Calculated properties

* MgNi2O4 in Cmcm, no. 63, nickel-site germanium, 1/12 substitution: DFT (r2SCAN) a-axis lattice constant 2.863 Å, b 9.331 Å, unit-cell edge length c 9.344 Å, mean dopant–neighbour distance over the 6 closest atoms 1.900 Å, volumetric strain based on volume per atom 1.196 %
* Co4Fe3Ni5 in P-4m2, no. 115: DFT (PBEsol) a-axis lattice constant 3.485 Å, unit-cell edge length c 10.45 Å
* As5Ga2In6P2Te in Cm, no. 8, near pair: SG4 (remark: doubtful: it includes the strain energy of another functional's geometry) pair interaction energy (negative = attractive) 0.289 eV
* Al3As2Ga3Sb4 in Pm, no. 6: DFT (r2SCAN) a-axis lattice constant 7.346 Å, b 4.242 Å, unit-cell edge length c 10.37 Å